First-principles data

* orthorhombic PtAl3InGa (space group I212121): DFT (PBEsol) volume 18.8 Å3/atom
* Ag4In5 (space group C2/m), (100) surface, 15.0 Å film: r2SCAN meta-GGA calculated band gap E_g 0.00 eV
* tetragonal CuInSn (space group P4/nmm), (100)-oriented surface, 11.2 Å thick layer: DFT-LDA (remark: doubtful) D(E) averaged from about 0.2 eV below to about 0.2 eV above E_F 0.451 states/eV per atom
* V2AlC MAX phase, Sb(Al) center, substituted fraction x = 1/8: OFR2 D(E) averaged from about 0.4 eV below to about 0.4 eV above E_F 0.592 states/eV per atom